DFT results

formula & symmetry & system & method & result \\
\hline
Ir & Fm$\bar{3}$m, No. 225 & complex of substitutional Ru_Ir with off-centre O_Ir, 108-atom host supercell & r2SCAN & distance between the ruthenium and oxygen atoms in the most energetically favorable arrangement found 1.97 Å \\
gas-phase ligand exchange Ru(acac)2(CO)2 + SiH(CH3)3 → RuH(acac)(CO)2 + Si(CH3)3(OC(CH3)(CHC(CH3)(O))) & - & acac: acetylacetonate & ωB97X-D3(BJ) & distance between the Ru and O atoms of the reacting bond in the first reactant 2.05 Å; first-reactant Mayer bond order for the Ru–O bond that undergoes reaction 0.96; Hirshfeld charge q_Ru in reactant 1 0.45 e; Si–H bond length (reacting bond, second reactant) 1.49 Å; Si-H Mayer BO (reacting bond, reactant 2) 0.94; Hirshfeld charge at the Si center of the second reactant 0.36 e \\